Simulation summary

Q: What does r2SCAN ΔSCF give for an Al atom (bonded to 6 O at 1.87 to 2.19 Å; 3.9 Å into the amorphous Al2O3 from the electrode's outer plane) in a stack of amorphous Al2O3 between TiN(001) electrodes (remark: atoms' shifts narrowly missed their lab check; one small model of the interface; the stack has a lower, rebuilt form; the oxide's binding energies are probably too high)?
A: The Al 2p XPS peak position in binding energy (E_F = 0, calibrated to one measured peak) is 76.19 eV.